outward diffusion of O at the Al/Ru-terminated RuAl(110) surface, the most weakly bound atom of an adsorbed layer of 5.3 O atoms/nm² (4 per cell), with the others left on the surface, from its most stable site up to 2.15 Å deep to that on the surface by RPBE + harmonic transition-state theory on rescaled rev-vdW-DF2 geometries and vibrations (remark: not checked against measurements) → log₁₀ k (T = 200 °C, k in s⁻¹) 13.0, log₁₀ k (T = 300 °C, k in s⁻¹) 13.1, log₁₀ k (T = 400 °C, k in s⁻¹) 13.1
amorphous InGaZnO_x (In/Ga/Zn molar ratio 1/4/1), O atom (bonded to 2 Ga and 1 Zn; 3.33 Å from the defect) at interstitial H (charge -1; as H on metal; nearest metals Zn at 1.8 Å, In at 1.9 Å, Ga at 2.9 Å, Zn at 2.9 Å and In at 3.1 Å) by DFT-r2SCAN (remark: not checked against measurements; a learned potential made the glass; usually not the lowest form at this charge; without the cell's charged background, about 0.2 eV higher per unit of positive charge; with the core hole its sign may differ) → O 1s binding energy shift in the initial-state approximation, relative to the O mean in the pristine film -0.15 eV, O 1s binding energy shift in the initial-state approximation, relative to the same atom without the defect -0.03 eV
H-passivated Si(100)-2×1 surface made up of H–Si–Si–H dimers, band of the C-C stretch of CH bonded to two C (mixed with the bend of CH bonded to two C; the 2nd highest in wavenumber of 3 such; one mode per cell) at the reacting site after the step Si-H* + CoCp2 → Si-C5H5* + CoH(C5H5), 1.2 nm² supercell by r²SCAN+rVV10 (remark: the product may have lower forms) → harmonic vibrational frequency 1474 cm-1, harmonic frequency with H replaced by D 1433 cm-1
HfO2, primary knock-on oxygen atom, baddeleyite-type monoclinic cell, a < b < c, β = 99°, recoil atom bonded to 3 Hf, 192-atom supercell at 0 K, PKA direction [0.56 1 0.7], 55° off the direction to a bonded neighbour, impact parameter 0.8 Å to the O atom 2.7 Å ahead, single trajectory, PKA energy 35.7 eV by r²SCAN molecular dynamics → displacement of the primary knock-on atom from its lattice site at 27.45 fs 3.71 Å, displacement of the primary knock-on atom from its lattice site at 41.53 fs 4.57 Å, displacement of the primary knock-on atom from its lattice site at 62.5 fs 5.81 Å, displacement of the primary knock-on atom from its lattice site at 93.56 fs 6.20 Å, displacement of the primary knock-on atom from its lattice site at 140.06 fs 6.34 Å, displacement of the primary knock-on atom from its lattice site at 208.1 fs 6.18 Å
CO adsorbed on the Si-terminated TaSi2(10-12) surface precovered with 15.7 Si atoms/nm², 1.53 nm² surface supercell by rev-vdW-DF2 (remark: an adsorbed state may be short-lived; the layer has a lower arrangement that the search missed; the layer is metastable) → smallest bond length between C of the adsorbate and Si of the surface 1.99 Å, C–O bond length in the adsorbate 1.20 Å
Sr-doped polar orthorhombic Hf0.5Zr0.5O2 (Pca2₁) with Sr on 3.12% of cation sites and charge-compensating vacancies on 1.56% of O sites, coherent with the (111) plane of the polar phase at +2% biaxial strain, in its own most stable orientation, one SQS supercell (Zr16Hf15SrO63) by r²SCAN+rVV10 (remark: not checked against measurements) → min(apc, bpc, cpc) 5.089 Å, middle pseudocubic lattice parameter 5.119 Å, longest pseudocubic lattice parameter 5.305 Å
CF3⁻ + Co(CO)4 fragmentation channel in DEA to gaseous Co(CF3)(CO)4 by ωB97M-V//ωB97X-D3(BJ) (remark: not checked against measurements; the double hybrid and the other functionals disagree) → minimum energy thermochemically required for the reaction at 0 K 0.36 eV
Pd migration along the Σ5 (310)[001] symmetric tilt grain boundary in fcc Rh by DFT-PBEsol (remark: the same calculation in r2SCAN missed its lab check; may depend on the cell's width) → barrier to palladium migration by an interstitial or interstitialcy mechanism along [001] 0.58 eV, barrier to palladium migration by an interstitial or interstitialcy mechanism along [1-30] 0.73 eV
intermediate that forms as the HF2⁻ ion splits the Al–N bond of an aqueous Al(NH2)2(NH3)-NHAl(NH2)2(NH3) cluster used to model AlN, 3 further explicit waters, etchant at 1 mol/L, a path on which the metal first binds the new group; at this point: with the bond whole and a new group other than water on the metal by B3LYP-D4/C-PCM → r(Al–N_leaving) 2.017 Å
adsorbate-free TiN(100), one impact of a neutral 5 eV O atom, 0 K slab, normal-incidence trajectory whose line lies 1.08 Å from N at the top and 1.12 Å from Ti 0.2 Å under the top by r²SCAN molecular dynamics (remark: the total energy wasn't well conserved; one trajectory, not a mean) → maximum E_recoil over all Ti atoms of the slab 1.95 eV, maximum E_recoil over all N atoms of the slab 1.75 eV
zincblende GaP, (Mg_Ga–N_P) defect complex, charge -1, C3v symmetry, local vibrational mode: the 3rd highest of 3, in a phonon gap by HSE06 at r²SCAN's lattice (remark: its lab check passed, but had no case like this) → ω_harm (64-site cell, 1 k-point) 275 cm-1
SiHCl2 adsorbed on Ru/Si-terminated CsCl-type RuSi(110) precovered with 3.1 PF3 per nm², 0.97 nm² surface supercell by rev-vdW-DF2 (remark: this method missed its lab check on clean surfaces) → formation energy w.r.t. HCl(g) + SiH4(g) + H2(g) -2.83 eV, change in adsorption energy relative to the clean surface (positive = weaker binding) 0.28 eV
amorphous indium zinc oxide with an atomic In:Zn ratio of 1:1, O atom (bonded to 3 In and 1 Zn; 2.97 Å from the defect) at interstitial H (charge +1; as a hydroxyl; nearest metals In at 2.6 Å, In at 2.7 Å, In at 2.7 Å, In at 2.8 Å and In at 2.9 Å) by DFT-r2SCAN (remark: not checked against measurements; a learned potential made the glass; without the cell's charged background, about 0.2 eV higher per unit of positive charge; with the core hole its sign may differ) → O 1s binding energy shift in the initial-state approximation, relative to the O mean in the pristine film 0.36 eV, O 1s binding energy shift in the initial-state approximation, relative to the same atom without the defect 0.11 eV
amorphous InGaZnO_x (In/Ga/Zn molar ratio 3/2/1), O atom (neighbours Zn at 2.09 Å (which has 3 O), In at 2.11 Å (5 O), In at 2.11 Å (5 O), In at 2.33 Å (6 O); 2.56 Å from the defect) at interstitial H (charge -1; as H on metal; nearest metals Zn at 1.6 Å, In at 1.9 Å, In at 2.8 Å, Ga at 3.1 Å and In at 3.4 Å) by LAK ΔSCF on r²SCAN geometries (remark: not checked against measurements; a learned potential made the glass; usually not the lowest form at this charge; includes a lasting rearrangement of the glass; without the cell's charged background, about 0.2 eV higher per unit of positive charge) → ΔBE(O 1s) relative to the O mean in the defect-free film 0.10 eV
ordered Hf0.5Zr0.5O2 (Pc), (W_Hf–H_i) defect complex, total spin moment of 2 μB in the -1 charge state and 1 μB in the -2 charge state, with a metastable structure in the -1 charge state by DD-r²SCAN (remark: such values missed their lab check) → Franck–Condon relaxation energy in charge state -1 after a vertical transition from charge state -2 1.26 eV, S (q = -1, from the q = -2 geometry) 50, accepting-mode phonon energy ħΩ for charge state -1, along the -1/-2 configuration coordinate 21 meV, Franck–Condon relaxation energy in charge state -2 after a vertical transition from charge state -1 1.23 eV, S (q = -2, from the q = -1 geometry) 42, accepting-mode phonon energy ħΩ for charge state -2, along the -1/-2 configuration coordinate 25 meV
perovskite BaTiO3 with 1 Mg for Ti and 1 W for Ti in 8 formula units, lowest arrangement found, stress-free, space group Cm, pseudocubic axes a ≤ b ≤ c by DFT (LDA) (remark: the same calculation in PBEsol on the r2SCAN+rVV10 structure missed its lab check) → a-axis high-frequency permittivity ε∞ 5.91, ε^∞_bb 5.91, c-axis electronic dielectric constant 5.88